Formula & Symmetry & Functional & Bandwidth of hyperbolic dispersion [eV] & Chroma C* & Lightness in CIE L*a*b* colour space & Colour coordinate a* & CIELAB yellow-blue coordinate b* & Minimum ħω_p over polarizations [eV] \\
\hline
Pd$_{13}$Te$_{2}$ & P-1 & r2SCAN & 0.00 & 3.7 & 84 & 0.00 & 4 & 2.88 \\
Pt$_{5}$Te$_{4}$ & P2$_{1}$/c & r2SCAN & 0.00 & 7.8 & 80 & -1 & 8 & 2.82 \\